formula, symmetry, case, theory, remark, result
redox pair [WOF3(OH)(H2O)]⁻ (oxidized form) / [WF3(OH)3]²⁻ (reduced form) in aqueous solution, -, -, LC-ωPBE-D3(BJ)/SMD//B3LYP-D4 with no outer waters and a literature proton hydration energy, the same calculation in ωB97M-V/SMD missed its lab check; the method's mean absolute error on like measurements is 0.44 V, standard reduction potential E° versus the standard hydrogen electrode -1.48 V
a single Co adatom at a B step (with a triangular microfacet) of Ti(0001), -, -, RPBE, -, "total-energy difference, adatom at the base of the step minus adatom on the terrace -0.447 eV"
diffusion of the interstitial N along the Σ9 (221)[1-10] symmetric tilt grain boundary in CsCl-type RuAl, -, -, r2SCAN meta-GGA, not checked against measurements, "[1-10] migration barrier 1.48 eV; [11-4] migration barrier 2.04 eV; minimum migration barrier over directions, relative to the bulk value -0.50 eV; migration barrier in the easiest direction minus the bulk's, plus the segregation energy -1.14 eV"
gaseous MoCl3(NCMe), -, name: (acetonitrile)trichloromolybdenum, G0W0@ωB97X-D3(BJ)//ωB97X-D3(BJ), not checked against measurements, "binding energy of occupied level 1 counted down from the HOMO, degenerate levels counted once 8.0 eV; binding energy of occupied level 2 counted down from the HOMO, degenerate levels counted once 8.3 eV; binding energy of occupied level 3 counted down from the HOMO, degenerate levels counted once 8.7 eV; binding energy of occupied level 4 counted down from the HOMO, degenerate levels counted once 10.7 eV; binding energy of occupied level 5 counted down from the HOMO, degenerate levels counted once 11.1 eV; binding energy of occupied level 6 counted down from the HOMO, degenerate levels counted once 11.4 eV"
monoclinic hafnium dioxide, #14, "Ca-Ta pair (Ca_Hf–Ta_Hf), charge 0, spin 1/2, about C1 symmetry, nucleus: O with 2 Hf at 2.04 to 2.11 Å, 1 O at 2.12 Å and 1 Ca at 2.35 Å, with the most spin", HSE06 hybrid DFT, this charge is never the stable one, p contribution to the site's PAW-sphere spin magnetisation 0.511 electrons
α-cristobalite SiO2(101) with a single-silanol density of 4.9 nm⁻², -, "band of the O-H stretch of OH bonded to Hf (the 3rd highest in wavenumber of 3 such; one mode per cell) at the reacting site before the step Hf-O-H* + Zr(NMe2)4 → Hf-O-Zr(NMe2)3* + HNMe2 (earlier: HfCl4 binds at O-H and loses Cl as HCl, then H2O replaces the grafted group's Cl with OH, releasing HCl (three times)), cell covering 1.6 square nanometres", DFT (PBEsol), not checked against measurements, IIR per cell (E ⊥ surface) 23 km/mol
indium(III) antimonide-I, -, substitutional Ca on the In site, r2SCAN+rVV10 with HSE06 band edges, "an unsure finite-size correction; spin-orbit coupling matters here, and is left out; may be too deep; only probably shallow; this method missed its lab check", trap level Et − Ev (0/-) 0.08 eV; trap depth Ec − Et (0/-) 0.28 eV
NiSi, Pnma, "randomly placed W atoms on Ni sites, 12.0 per 100 lattice sites, or 24% of the Ni sites", DFT (PBEsol), "a cell changed shape, which a film might not allow", density of states at the Fermi level 0.39 states/(eV atom)
Mo atom dissolved interstitially in amorphous Y2O3, -, "charge state 0, averaged over the lowest-energy site in each cell", DD-PBE0 on r2SCAN geometries, not checked against measurements; a learned potential made the glass; charge or spin leaves the guest in some cells; the glass settled further in some cells, dissolution energy with respect to a free Mo atom -1.49 eV
zincblende Si0.5Ge0.5, #216, "P-vacancy pair (P_Ge–Vac_Si), chemically ordered alloy, total spin moment of 2 μ_B in the -1 charge state and 1 μ_B in the -2 charge state", HISS + one-dimensional multiphonon theory with HSE06 coupling, "the spin is unsure; from an extrapolated curve; such values missed their lab check badly, and real capture can be far faster", electron capture cross section by direct multiphonon emission at room temperature for the defect in charge state -1 1.6e-16 cm²
N2H4 adsorbed on Ir(111) precovered with 1.9 (EtCp) per nm², -, 1.61 nm² cell, rev-vdW-DF2, this method missed its lab check on clean surfaces, adsorbate binding energy (negative = attractive) -1.31 eV
AlTi2N, #194, migration of the Be interstitial, PBEsol on r2SCAN geometries, not checked against measurements, "migration barrier within the (001) plane 0.88 eV; upper limit on the migration energy for diffusion in all three dimensions 4.49 eV; solution energy at the highest saddle point, relative to bulk Be 2.05 eV"
bare (101) surface of anatase TiO2, -, "ordered monolayer of the phosphonic acid C11H26NO3P (R-PO(OH)2 → RPO3H* + H*, R = 11-aminoundecyl, H* on a surface anion), coverage 5.17 molecules nm⁻², 2 per surface cell", rev-vdW-DF2, "this kind of calculation missed its lab check; such changes were mostly too negative; protons moved, so the layer isn't quite the equation's product", "work function change upon coating (vacuum level shift, no band bending) -1.82 eV"
a-InGaZnO4 terminated by OH at an areal density of 6.9 nm⁻², -, "loss peak (mostly the antisymmetric deformation of CH3 bonded to Sn; the lower in wavenumber of 2 such) in the infrared difference spectrum (after less before, reacting groups only, field normal to the surface, 20 cm-1 line width) of the step O-SnMe3* + H2O → O-SnMe2(OH)* + CH4 (earlier: SnMe4 binds at O-H and loses Me as CH4), cell covering 1.2 square nanometres", r2SCAN+rVV10, "such values missed their lab check in r2SCAN+rVV10; one small patch, and a learned potential made the glass; the product may have lower forms", harmonic frequency 1439 cm⁻¹
Al2SbAs, P-4m2, "O on As's site, an ordered alloy, with the pure elements as reservoirs", rev-vdW-DF2 with HSE06 band edges, not checked against measurements, E_form (EF at midgap) -1.65 eV; q minimizing the formation energy E_f(q) at EF = Eg/2 above the VBM -1 e
a-InGaO (In:Ga = 1:5), -, "O atom (bonded to 2 In and 1 Ga at 1.79 to 2.17 Å), pristine, quenched model 8", HSE06 on r2SCAN geometries, such values missed their lab check; a learned potential made the glass, ¹⁷O QCC (C_Q) 5.67 MHz
"monoclinic HfO2 (P21/c) alloyed with Sc and P at 6.25% and 6.25% of the metal sites, respectively", -, "relaxed lattice parameters and positions (zero stress), one Hf28Sc2P2O64 SQS, no configurational averaging", HSE06 hybrid DFT, not checked against measurements, shortest edge length of the pseudo-cubic unit cell 5.140 angstrom; intermediate pseudocubic lattice constant 5.164 angstrom; longest pseudocubic lattice parameter 5.351 angstrom
pentatitanium trisilicide (Ti5Si3), #193, "structure type Mn5Si3, tensile axis ∥ [10-10], other σij = 0", RPBE, not checked against measurements; in r2SCAN an instability sets in before the peak, nominal tensile strain at the stress maximum 25 %
the reaction Si2H6* → SiH3SiH2* + H* on Co/Si-terminated CoSi(100) precovered with 2.6 acac per nm², -, "1.56 nm² cell, acac: acetylacetonate", RPBE//rev-vdW-DF2, "not checked against measurements; the surface itself rearranges; the layer rearranges into a higher form than its reference, and a lower one may exist; it may split as it lands", reaction energy with each species adsorbed separately -0.40 eV
hydroxyl-terminated α-Al2O3(0001) at a bridging OH coverage of 15.3 nm⁻², -, "C atom (in a molecule with no bond to the surface; bonded to 2 H, N and C; one of 2 alike) of intact adsorbed SiMe3(NEt2), surface coverage 0.73 nm⁻²", PBEsol ΔSCF on r2SCAN+rVV10 geometries, not checked against measurements, "core-level C 1s binding-energy shift (relative to C bonded to 2 H, N and C in gaseous SiMe3(NEt2)) -1.13 eV"
a-SiO2 on a-InGaZnO4 (model 2), -, added F atom (bonded to 1 Si at 1.58 Å; 1.5 Å into the amorphous SiO2 from the interface) at an O vacancy with added 2 F (charge 0; at the interface) in a stack, PBEsol ΔSCF on HSE06 geometries, atoms' shifts narrowly missed their lab check; one small model of the interface, F 1s core-level binding energy referenced to the a-InGaZnO4 VBM (calibrated against one experimental line) 684.83 eV
c-boron nitride, -, "C-O pair (C_N–O_N), charge +1, spin 1/2, about C1 symmetry, nucleus: B with 3 N at 1.56 to 1.59 Å and 1 C at 1.57 Å, 1.57 Å from the atom with the most spin", DD-PBE0 on HSE06 geometries, -, isotropic ¹¹B hyperfine coupling constant -10.7 MHz; A_dip(¹¹B) (A∥ = A_iso + 2A_dip) 2.13 MHz; CQ(¹¹B) -1.16 MHz; site spin magnetisation (Voronoi-cell integration) 0.004 electrons
"fluorinated wurtzite ZnO(10-10), with 11.9 F per nm²", -, "ligand transfer F* + SiCl(CH3)3 → Cl* + SiF(CH3)3, which hands Cl to a top Zn atom (originally bonded to 4 F and 1 O), 1.34 nm² cell", HSE06-D3(BJ)//r2SCAN+rVV10, "not checked against measurements; the surface is metastable, as it has a lower form", energy of the most stable bound configuration located relative to reactants at infinite separation -1.76 eV; ΔE_rxn from the most strongly bound state found to the separated products 0.81 eV
diffusion of P along the (11-23)[1-100] symmetric tilt GB in hcp Ru, -, -, DFT (PBEsol), the same calculation in r2SCAN missed its lab check, "migration energy of the P–vacancy pair on Ru sites along [1-100] 1.51 eV; migration energy of the P–vacancy pair on Ru sites along [11-2-2] 1.71 eV; Em(P_i) along [1-100], interstitial or interstitialcy 0.98 eV; Em(P_i) along [11-2-2], interstitial or interstitialcy 1.96 eV"